Computed values

Q: What does PBEsol give for AgMnSnSe4 in Imma?
A: The formation energy is -0.33 eV per atom.